{"formula": "CuAuZnAl", "sg": "F-43m", "xc": "r2SCAN", "average net Bader charge per Cu atom [e]": -0.31, "average net Bader charge per Au atom [e]": -1.82, "average net Bader charge per Zn atom [e]": 0.41, "average net Bader charge per Al atom [e]": 1.72}
{"formula": "Mo2Cu3Ga8", "sg": "I-43d", "xc": "r2SCAN", "bulk modulus B_0 [GPa]": 117}
{"formula": "NiPd5As4", "sg": "C2/m", "xc": "r2SCAN", "imaginary part of the interband dielectric function at 3 eV": 10, "imaginary part of the interband dielectric function at 5 eV": 8.5}
{"formula": "LiCuRuF6", "sg": "Pc", "xc": "r2SCAN", "average net Bader charge per Li atom [e]": 0.92, "average net Bader charge per Cu atom [e]": 1.34, "average net Bader charge per Ru atom [e]": 1.89, "average net Bader charge per F atom [e]": -0.69}